Computed values

* K₄AmF₁₀ (C2/m): DFT (r2SCAN) energy above hull 18 meV/atom, cohesive energy 3.87 eV/atom, density 3.76 g/cm³, formation energy with spin-orbit coupling -2.945 eV/atom